[DFT (PBEsol)] tantala in Cmmm, Mo replacing Ta (MoTa), doped with 25% molybdenum (remark: doubtful: the moment doesn't fit the electron count, so bands are partly filled on this k-mesh): net magnetic moment of the simulation cell (spin only) = 0.795 μB, maximum atom-resolved spin moment = 0.395 μB